Calculated properties

pristine β-Si$_{3}$N$_{4}$(10$\bar{1}$0), surface Si atom (bonded to 3 N, and to O of the adsorbate; 0.3 Å above the adsorbate-free surface's top heavy atom; one of 2 alike) beside reacted acetic acid (split into C2H3O2 (on Si) and H (on N)), adsorption density 0.76 nm⁻² / r2SCAN+rVV10 (remark: other products may be lower) / shortest bond length Si-N: 1.67 Å / longest bond length Si-N: 1.70 Å / bond length Si-O (to the adsorbate): 1.77 Å